Calculated properties

Crystal & Space group & Method & Atomic volume [Å^3/atom] \\
\hline
SnHg₂S₂Br₂ & P2₁/c, No. 14 & r²SCAN+rVV10 & 27.8 \\
Sc₂YCaS₄ & P2/m, No. 10 & r²SCAN & 19.6 \\